- HfSiCSn in P3m1: RPA@r2SCAN energy of formation 0.5 eV/atom
- Zn2Sn2SSe3 in R3m: r2SCAN meta-GGA energy of formation -0.5 eV/atom